{"formula": "tetragonal TiIn3 (100) surface", "sg": "I4/mmm", "case": "4.2 Å thick", "xc": "HSE", "remark": "doubtful", "DOS near EF (about ±0.2 eV) [states/eV per atom]": 0.672}
{"formula": "tetragonal FeRhCo2", "sg": "I-4m2", "xc": "r2SCAN+rVV10", "DOS near EF (about ±0.2 eV) [states/eV per atom]": 0.704, "average Fermi velocity [10⁵ m/s]": 3.987, "spin polarisation near the Fermi level [%]": -58.20, "highest spin moment of any atom [μ_B]": 3.079}
{"formula": "hexagonal Mg6ZnIn2", "sg": "P-62m", "xc": "mBEEF", "DOS near EF (about ±0.2 eV) [states/eV per atom]": 0.440}
{"formula": "rhombohedral CaPd3Au2 (0001) surface", "sg": "R-3m", "case": "21.0 Å thick", "xc": "r²SCAN", "DOS near EF (about ±0.2 eV) [states/eV per atom]": 0.453}
{"formula": "orthorhombic Pu", "sg": "Fddd", "xc": "r2SCAN+SOC", "DOS near EF (about ±0.2 eV) [states/eV per atom]": 1.839, "average Fermi velocity [10⁵ m/s]": 2.014}
{"formula": "Ti2TaBi", "case": "(110) film, about 12 Å thick", "xc": "HSE12s", "DOS near EF (about ±0.2 eV) [states/eV per atom]": 0.567}
{"formula": "In3Sn", "sg": "Pm-3m", "case": "(111) surface, 5.4 Å film", "xc": "HISS", "remark": "doubtful", "DOS near EF (about ±0.2 eV) [states/eV per atom]": 0.333}
{"formula": "LaTi2Ga4", "case": "(100)-oriented film, ~14 Å thick, indexed on the ordered crystal's axes, outermost Ga replaced by In", "xc": "AM05", "DOS near EF (about ±0.2 eV) [states/eV per atom]": 1.074}
{"formula": "orthorhombic Ni3P (001) surface", "sg": "Cmcm", "case": "16.4 Å thick", "xc": "HSE", "DOS near EF (about ±0.2 eV) [states/eV per atom]": 0.350}
{"formula": "tetragonal Sc2FeIn", "sg": "P4/mmm", "xc": "GGA-PBEsol", "DOS near EF (about ±0.2 eV) [states/eV per atom]": 0.407, "average Fermi velocity [10⁵ m/s]": 4.341}
{"formula": "monoclinic Y3Ge2Si2 (001) surface", "sg": "C2/m", "case": "20.0 Å thick", "xc": "DFT-LDA", "DOS near EF (about ±0.2 eV) [states/eV per atom]": 0.479}
{"formula": "IrAgGe2", "sg": "Pmn21", "case": "(100) surface, 5.5 Å film", "xc": "optB88-vdW", "DOS near EF (about ±0.2 eV) [states/eV per atom]": 0.486}